Calculated properties

When substitutionally Si-doped InAlP$_{2}$ (P-4m2, 1.56% of P sites, 3.4×10²⁰ cm⁻³) (ordered alloy, periodically repeated neutral dopants, lattice constants fixed at the undoped r2SCAN values, no SOC) is calculated with TASK on r²SCAN geometries (remark: not checked against measurements), the shift on doping of the fourth-lowest level into which the valence band edge splits (minority spin) is 0.512 eV and the spectral weight of the fourth-lowest level into which the valence band edge splits (minority spin) is 13 %.